Computed values

[DFT (r2SCAN)] B19 WIr (Pmma) (remark: +3.03 eV on another face): r2SCAN-calculated ΔΔE_ads(C − O) = 2.477 eV